Calculated properties

Task: estimate the ωB97M-V/SMD//B3LYP-D4 result for the second transition state in the aqueous cleavage of the Si-O bond of Si(CH3)(OH)2-OSi(OH)3 (a cluster model of a low-k organosilicate) by HF2⁻ (3 further explicit waters, etchant at 1 mol/L, associative path; at this point: H transfer).
Answer: Si-O Wiberg bond order (bond to the leaving group) 0.39, intrinsic atomic orbital charge on the central Si 1.83 e and intrinsic atomic orbital charge on the leaving O -0.93 e

Task: estimate the ωB97M-V/SMD//B3LYP-D4 result for TS2 for Si–O cleavage in Si(OSiH3)2(OH)-OH (SiO2 cluster model) by F⁻ in water (3 further explicit waters, etchant at 1 mol/L, associative path; at this point: Si-O breaks and 2 H transfers).
Answer: Si-O Wiberg bond order (bond to the leaving group) 0.22, intrinsic atomic orbital charge on the central Si 1.93 e and intrinsic atomic orbital charge on the leaving O -0.76 e

Task: estimate the ωB97M-V/SMD//B3LYP-D4 result for the second intermediate in the aqueous cleavage of the Si-O bond of Si(OSiH3)2F-OSiH3 (a cluster model of SiO2) by HF with acetic acid (3 further explicit waters, etchant at 1 mol/L, its parts already together, associative path; at this point: adduct).
Answer: Si-O Wiberg bond order (bond to the leaving group) 0.39, intrinsic atomic orbital charge on the central Si 1.97 e and intrinsic atomic orbital charge on the leaving O -0.85 e

Task: estimate the ωB97M-V/SMD//B3LYP-D4 result for the first transition state for Si–O bond cleavage in Si(OSiH3)3-OH (SiO2 cluster model) by H3PO4 in water (3 further explicit waters, etchant at 1 mol/L, associative path; at this point: Si-O forms).
Answer: Si-O Wiberg bond order (bond to the leaving group) 0.71, intrinsic atomic orbital charge on the central Si 1.88 e, intrinsic atomic orbital charge on the leaving O -0.86 e and Si-O Wiberg bond order (forming bond) 0.27